First-principles data

ordered CdSn0.5Si0.5P2 in I-4 | a calculation of effective masses (r²SCAN on HSE06's structure, without spin-orbit coupling) | average hole effective mass 0.58 m₀ | minimum eigenvalue of the hole effective-mass tensor 0.51 m₀ | highest hole effective mass in any crystal direction 0.63 m₀ | hole DOS mass 1.05 m₀ | splitting between the top two valence bands at the VBM 0.10 eV | minimum VB1–VB2 splitting over states near the VBM 0.04 eV
La2GaN3 in C2/c | r²SCAN+rVV10, averaged at 300 K | average hole effective mass 1.14 m₀
SnWO4 in Pnna | r²SCAN+rVV10, averaged at 300 K | average hole effective mass 2.40 m₀
Ba5Sb2O2 in P4/mmm | r²SCAN, averaged at 300 K, over all directions | average hole effective mass 0.36 m₀
Al4SiC4 in Pnma | r²SCAN, averaged at 300 K, over all directions | average hole effective mass 1.38 m₀
SrAs2O6 in P-31m | r²SCAN+rVV10, averaged at 300 K | average hole effective mass 6.28 m₀
SrLuCuS3 in Cmcm | r²SCAN, averaged at 300 K, over all directions | average hole effective mass 0.99 m₀
CuMgInTe3 in C2221 | r²SCAN+rVV10, without spin-orbit coupling, averaged at 300 K, over all directions | average hole effective mass 0.72 m₀
SrZn4O5 in P3m1 | r²SCAN, averaged at 300 K, over all directions | average hole effective mass 2.08 m₀
BeGeAs2 in I-42d | r²SCAN+rVV10, without spin-orbit coupling, averaged at 300 K, over all directions | average hole effective mass 0.32 m₀
AgCuAl2O4 in P-6m2 | r²SCAN, averaged at 300 K, over all directions | average hole effective mass 3.45 m₀
NaBiO2 in C2/c | r²SCAN, averaged at 300 K, over all directions | average hole effective mass 0.84 m₀
CaPb3Se4 in Cmmm | r²SCAN, averaged at 300 K, over all directions | average hole effective mass 0.17 m₀
wurtz-kesterite Cu2ZnSiS4 | r²SCAN, averaged at 300 K, over all directions | average hole effective mass 1.55 m₀
Sr2AuSb in Fm-3m | r²SCAN, without spin-orbit coupling, averaged at 300 K | average hole effective mass 0.20 m₀
orthorhombic BaGeO3 | r²SCAN, averaged at 300 K, over all directions | average hole effective mass 6.12 m₀